First-principles data

When LiThNSe in P4/nmm, No. 129 is calculated with r2SCANh, the net magnetic moment μ is 0.00 Bohr magnetons per atom.
We ran r2SCAN on YCoIn5 intermetallic in P4/mmm, No. 123 and found that its net magnetic moment μ is 0.00 Bohr magnetons per atom.
We ran r2SCAN on potassium ytterbium palladium hydride (KYbPd2H6) in Fm-3m, No. 225 and found that its net magnetic moment μ is 0.00 Bohr magnetons per atom.
When cesium mercury cadmium chloride (Cs2HgCdCl6) in Fm-3m, No. 225 is calculated with r2SCAN+rVV10, the net magnetic moment μ is 0.00 Bohr magnetons per atom.
We ran r2SCAN on molybdenum oxide (MoO3) in P-1, No. 2 and found that its net magnetic moment μ is 0.00 Bohr magnetons per atom.
We ran PBE on bismuth iridium telluride (BiIrTe) in P2_13, No. 198 and found that its net magnetic moment μ is 0.00 Bohr magnetons per atom.
When manganese selenide (MnSe) in P6_3/mmc, No. 194 is calculated with PBE, the net magnetic moment μ is 0.01 Bohr magnetons per atom.
We ran r2SCAN on Ba2ZrTiN4 in P4/nmm and found that its net magnetic moment μ is 0.00 Bohr magnetons per atom.
We ran r2SCAN on AgZn2InS4 in Pc and found that its net magnetic moment μ is 0.00 Bohr magnetons per atom.
When nickel cobalt oxide (NiCoO3) in R-3, No. 148 is calculated with r2SCAN+rVV10, the net magnetic moment μ is 0.20 Bohr magnetons per atom.
When hexagonal YAlO3 is calculated with r2SCAN, the net magnetic moment μ is 0.00 Bohr magnetons per atom.
We ran r2SCAN+rVV10 on rubidium bismuth iron oxide (RbBiFe2O5) in Cmc2_1, No. 36 and found that its net magnetic moment μ is 0.00 Bohr magnetons per atom.
We ran r2SCAN+U on iron titanium oxide (Fe7TiO12) in R-3m, No. 166 (remark: the magnetic order is undecided) and found that its net magnetic moment μ is 0.50 Bohr magnetons per atom.
When Bi2ZnFeO6 in Pm is calculated with r2SCAN+U, the net magnetic moment μ is 0.00 Bohr magnetons per atom.
When AgY2PSe2 in P-3m1, No. 164 is calculated with r2SCAN, the net magnetic moment μ is 0.00 Bohr magnetons per atom.
We ran r2SCAN+rVV10 on CdAu2SiTe4 in I-4, No. 82 and found that its net magnetic moment μ is 0.00 Bohr magnetons per atom.
We ran PBE on InF3 in Fd-3m and found that its net magnetic moment μ is 0.00 Bohr magnetons per atom.
When P2S8 in C2/c, No. 15 is calculated with r2SCAN+D4, the net magnetic moment μ is 0.00 Bohr magnetons per atom.
When calcium thallium arsenide (CaTl2As2) in R-3m, No. 166 is calculated with r2SCAN+rVV10, the net magnetic moment μ is 0.00 Bohr magnetons per atom.
When Sr2GaOsO6 in C2 is calculated with r2SCAN+rVV10, the net magnetic moment μ is 0.00 Bohr magnetons per atom.
We ran r2SCAN+rVV10 on zircon GdVO4 and found that its net magnetic moment μ is 0.00 Bohr magnetons per atom.
When WFe3Co2Al4 intermetallic in R-3m, No. 166 is calculated with r2SCAN, the net magnetic moment μ is 0.00 Bohr magnetons per atom.
We ran r2SCAN+U on strontium manganese rhenium oxide (Sr10Mn7Re8O44) in R-3, No. 148 (remark: the magnetic order is undecided) and found that its net magnetic moment μ is 0.19 Bohr magnetons per atom.
We ran PBEsol on indium molybdenum fluoride (InMoF6) in Imma, No. 74 and found that its net magnetic moment μ is 0.00 Bohr magnetons per atom.